## gas-phase ion-pair formation e⁻ + SbMe2(NiPr2) → SbMe(NiPr2)⁺ + CH3⁻ + e⁻
B2GP-PLYP-D3(BJ)//ωB97X-D3(BJ) results
remark: not checked against measurements
0 K thermochemical limit for the reaction: 8.46 eV

## gas-phase ion-pair formation e⁻ + As(NH2)(OtBu)2 → As(OtBu)2⁺ + NH2⁻ + e⁻
ωB97M-V//ωB97X-D3(BJ) results
remark: not checked against measurements
0 K thermochemical limit for the reaction: 8.79 eV

## gas-phase dissociative ionization e⁻ + SiF3(iPr-amd) → SiF3⁺ + iPr-amd + 2 e⁻, iPr-amd: N,N'-diisopropylacetamidinato
B2GP-PLYP-D3(BJ)//ωB97X-D3(BJ) results
remark: not checked against measurements
0 K thermochemical limit for the reaction: 13.95 eV

## the gas-phase ion-pair formation e⁻ + SbCl2(OSiMe3) → SbCl(OSiMe3)⁺ + Cl⁻ + e⁻
r2SCAN-D4//ωB97X-D3(BJ) results
remark: not checked against measurements
0 K thermochemical limit for the reaction: 7.39 eV

## gas-phase dissociative ionization e⁻ + Mo(vtms)(CO)5 → Mo(CO)5⁺ + SiMe3(vinyl) + 2 e⁻, vtms: vinyltrimethylsilane
B2GP-PLYP-D3(BJ)//ωB97X-D3(BJ) results
remark: not checked against measurements
0 K thermochemical limit for the reaction: 9.80 eV

## gas-phase ion-pair formation e⁻ + Co(EtCp)F → CoF⁻ + EtCp⁺ + e⁻
PBE0-D3(BJ)//ωB97X-D3(BJ) results
remark: not checked against measurements; a ground state's spin is unsure
0 K thermochemical limit for the reaction: 9.84 eV

## gas-phase dissociative ionization e⁻ + SiCl2(SMe) → SiCl2 + SMe⁺ (rearranged) + 2 e⁻
ωB97M-V//ωB97X-D3(BJ) results
remark: not checked against measurements
0 K thermochemical limit for the reaction: 9.62 eV

## gas-phase dissociative electron attachment e⁻ + Pt(MeCp)HMe2 → PtHMe2⁻ + MeCp
PBE0-D3(BJ)//ωB97X-D3(BJ) results
remark: not checked against measurements
0 K thermochemical limit for the reaction: 1.33 eV

## the gas-phase dissociative ionization e⁻ + Co(acac)(C4H6) → Co(acac)⁺ + 1,3-C4H6 + 2 e⁻, acac: acetylacetonato, ligand: butadiene
PBE0-D3(BJ)//ωB97X-D3(BJ) results
remark: not checked against measurements
0 K thermochemical limit for the reaction: 8.54 eV

## gas-phase ion-pair formation e⁻ + PCl2(hmds) → PCl(hmds)⁺ + Cl⁻ + e⁻, hmds: bis(trimethylsilyl)amido
PBE0-D3(BJ)//ωB97X-D3(BJ) results
remark: not checked against measurements
0 K thermochemical limit for the reaction: 6.29 eV

## gas-phase ion-pair production with cation rearrangement (e⁻ + ScCl2(NiPr2) → ScCl(NiPr2)⁺ + Cl⁻ + e⁻)
ωB97M-V//ωB97X-D3(BJ) results
remark: not checked against measurements
0 K thermochemical limit for the reaction: 7.40 eV

## the gas-phase dissociative ionization e⁻ + Hf(OMe)3(OSiMe3) → Hf(OMe)3⁺ + OSiMe3 + 2 e⁻
ωB97M-V//ωB97X-D3(BJ) results
remark: not checked against measurements
0 K thermochemical limit for the reaction: 11.93 eV